Simulation summary

According to DFT-r2SCAN, a neutral missing O atom (VO) in Ba₂CaBiO₆ (R-3) (30-atom simulation cell) has an average outward displacement of the defect's nearest neighbors of 0.116 angstrom and a maximum host-atom displacement Δr_max of 0.692 angstrom.
According to DFT-r2SCAN, a neutral missing Zn atom (VZn) (site 4 of 4) in CdZn₂Te₃ (P3m1) (36-atom simulation cell) has an average outward displacement of the defect's nearest neighbors of -0.116 angstrom and a maximum host-atom displacement Δr_max of 0.306 angstrom.
According to DFT-r2SCAN, a neutral missing Se atom (VSe) (site 2 of 4) in ordered Hg₀.₃₇₅Zn₀.₆₂₅S₀.₅Se₀.₅ (Pm) (32-atom simulation cell) has an average outward displacement of the defect's nearest neighbors of -0.213 angstrom and a maximum host-atom displacement Δr_max of 1.052 angstrom.
According to DFT-r2SCAN, a neutral Sr-on-Ca antisite in SrCa3Pt (Pm-3m) (40-atom cell) has an average outward displacement of the defect's nearest neighbors of 0.078 angstrom and a maximum host-atom displacement Δr_max of 0.078 angstrom.
At the DFT-r2SCAN level, a neutral missing N atom (VN) (next to 4 In) in In₄Al₂N₅As (Cm) (36-atom simulation cell) shows an average outward displacement of the defect's nearest neighbors of -0.065 angstrom and a maximum host-atom displacement Δr_max of 0.203 angstrom.
At the DFT-r2SCAN level, a neutral missing Br atom (VBr) (site 2 of 2) in Na₂AgSbBr₆ (R3) (30-atom simulation cell) shows an average outward displacement of the defect's nearest neighbors of 0.073 angstrom and a maximum host-atom displacement Δr_max of 0.345 angstrom.
According to DFT-r2SCAN, a neutral missing Ni atom (VNi) in Na₂NiO₂ (Cmc2₁) (30-atom simulation cell) has an average outward displacement of the defect's nearest neighbors of 0.227 angstrom and a maximum host-atom displacement Δr_max of 0.433 angstrom.
According to DFT-r2SCAN, a neutral Se vacancy (site 2 of 5) in K2Y4Cu4Se9 (C2/m) (38-atom cell) (remark: doubtful: the result may have an error that comes from the set-up or the analysis) has an average outward displacement of the defect's nearest neighbors of -0.837 angstrom.
According to DFT-r2SCAN, a neutral Cu-on-Lu antisite in LaLuCu2O2Se2 (P4mm) (32-atom cell) has an average outward displacement of the defect's nearest neighbors of 0.025 angstrom and a maximum host-atom displacement Δr_max of 0.057 angstrom.
At the DFT-r2SCAN level, a neutral O vacancy (next to 2 Mn and 1 Pd) in MnPdO4 (P21/c) (36-atom cell) shows an average outward displacement of the defect's nearest neighbors of 0.059 angstrom and a maximum host-atom displacement Δr_max of 0.202 angstrom.
According to DFT-PBEsol, a neutral missing Ni atom (VNi) (next to 12 Ni) in FeNi₇ (I4/mmm) (32-atom simulation cell) has an average outward displacement of the defect's nearest neighbors of -0.021 angstrom and a maximum host-atom displacement Δr_max of 0.028 angstrom.
According to DFT-r2SCAN, a neutral missing Fe atom (VFe) (site 1 of 3) in Fe₅Co₆Ga (Immm) (24-atom simulation cell) has an average outward displacement of the defect's nearest neighbors of 0.002 angstrom and a maximum host-atom displacement Δr_max of 0.024 angstrom.
According to DFT-r2SCAN, a neutral Nb vacancy (site 4 of 4) in Ta4Nb4AsP7 (Cm) (32-atom cell) has an average outward displacement of the defect's nearest neighbors of -0.015 angstrom and a maximum host-atom displacement Δr_max of 0.061 angstrom.
At the DFT-r2SCAN level, a neutral Ti antisite on the Cr site (TiCr) (next to 3 C and 3 N) in Ti₄Cr₂C₃N₃ (P3m1) (48-atom simulation cell) shows an average outward displacement of the defect's nearest neighbors of 0.010 angstrom and a maximum host-atom displacement Δr_max of 0.058 angstrom.
According to DFT-r2SCAN, a neutral missing Sb atom (VSb) in Ga₃PAsSb (Pmn2₁) (24-atom simulation cell) has an average outward displacement of the defect's nearest neighbors of -0.175 angstrom and a maximum host-atom displacement Δr_max of 0.609 angstrom.
According to r²SCAN+rVV10, a neutral missing Sn atom (VSn) in SnClBr (Pnma) (24-atom simulation cell) has an average outward displacement of the defect's nearest neighbors of 0.004 angstrom and a maximum host-atom displacement Δr_max of 0.873 angstrom.
At the DFT-r2SCAN level, a neutral missing Ni atom (Va_Ni) in VNi (P4/nmm) (32-atom simulation cell) shows an average outward displacement of the defect's nearest neighbors of -0.037 angstrom and a maximum host-atom displacement Δr_max of 0.087 angstrom.
At the DFT-r2SCAN level, a neutral Ca-on-Ba antisite in BaCaSn2O6 (Pmn21) (40-atom cell) shows an average outward displacement of the defect's nearest neighbors of -0.066 angstrom and a maximum host-atom displacement Δr_max of 0.251 angstrom.
According to DFT-r2SCAN, a neutral Cu vacancy (site 4 of 4) in Pt3Cu7 (P-1) (30-atom cell) has an average outward displacement of the defect's nearest neighbors of -0.021 angstrom and a maximum host-atom displacement Δr_max of 0.065 angstrom.
At the DFT-r2SCAN level, a neutral Sn antisite on the Pb site (SnPb) (site 1 of 2) in Pb₂CdSnS₄ (Pmm2) (32-atom simulation cell) shows an average outward displacement of the defect's nearest neighbors of -0.015 angstrom and a maximum host-atom displacement Δr_max of 0.192 angstrom.
At the DFT-r2SCAN level, a neutral missing Sb atom (VSb) in Zr₆IrSb₂ (P31m) (27-atom simulation cell) shows an average outward displacement of the defect's nearest neighbors of 0.012 angstrom and a maximum host-atom displacement Δr_max of 0.095 angstrom.
According to DFT-r2SCAN, a neutral missing Ge atom (VGe) (next to 3 Ge and 1 Si) in Ge₂Si (P-3m1) (24-atom simulation cell) has an average outward displacement of the defect's nearest neighbors of -0.165 angstrom and a maximum host-atom displacement Δr_max of 0.170 angstrom.
At the DFT-r2SCAN level, a neutral missing C atom (VC) (next to 5 Ta and 1 Zr) in ZrTa₃C₄ (I4/mmm) (40-atom simulation cell) shows an average outward displacement of the defect's nearest neighbors of 0.110 angstrom and a maximum host-atom displacement Δr_max of 0.123 angstrom.
According to DFT-r2SCAN, a neutral missing Ni atom (VNi) in BaFeNiP₂ (C2) (30-atom simulation cell) has an average outward displacement of the defect's nearest neighbors of 0.002 angstrom and a maximum host-atom displacement Δr_max of 0.034 angstrom.
At the DFT-r2SCAN level, a neutral missing Al atom (VAl) (site 2 of 3) in NbRu₅NiAl₅ (I-4m2) (24-atom simulation cell) shows an average outward displacement of the defect's nearest neighbors of -0.038 angstrom and a maximum host-atom displacement Δr_max of 0.088 angstrom.
According to DFT-r2SCAN, a neutral missing O atom (VO) in LaTa₄O₁₂ (Im-3m) (34-atom simulation cell) has an average outward displacement of the defect's nearest neighbors of 0.174 angstrom and a maximum host-atom displacement Δr_max of 0.669 angstrom.
At the DFT-r2SCAN level, a neutral missing Rh atom (VRh) in YbRhIn₅ (P4/mmm) (28-atom simulation cell) shows an average outward displacement of the defect's nearest neighbors of -0.053 angstrom and a maximum host-atom displacement Δr_max of 0.053 angstrom.
According to DFT-r2SCAN, a neutral missing F atom (VF) (2-fold site) in FeBi₂F₈ (C2/m) (33-atom simulation cell) has an average outward displacement of the defect's nearest neighbors of -0.461 angstrom and a maximum host-atom displacement Δr_max of 0.610 angstrom.
At the DFT-r2SCAN level, a neutral Ti antisite on the Ge site (TiGe) in Ti₅GeSi₂ (Ama2) (32-atom simulation cell) shows an average outward displacement of the defect's nearest neighbors of -0.005 angstrom and a maximum host-atom displacement Δr_max of 0.214 angstrom.
At the DFT-r2SCAN level, a neutral Sb antisite on the Br site (SbBr) in La₅Sb₃Br (P6₃/mcm) (36-atom simulation cell) shows an average outward displacement of the defect's nearest neighbors of -0.009 angstrom and a maximum host-atom displacement Δr_max of 0.101 angstrom.
According to r²SCAN+D3(BJ), a neutral Zr antisite on the Sn site (ZrSn) in Hf₂ZrSn₂Se₁₀ (P-3m1) (45-atom simulation cell) has an average outward displacement of the defect's nearest neighbors of 0.009 angstrom and a maximum host-atom displacement Δr_max of 0.075 angstrom.
At the DFT-PBEsol level, a neutral missing O atom (VO) (site 1 of 2) in SrYCr₂O₈ (I-4m2) (36-atom simulation cell) shows an average outward displacement of the defect's nearest neighbors of 0.384 angstrom and a maximum host-atom displacement Δr_max of 0.385 angstrom.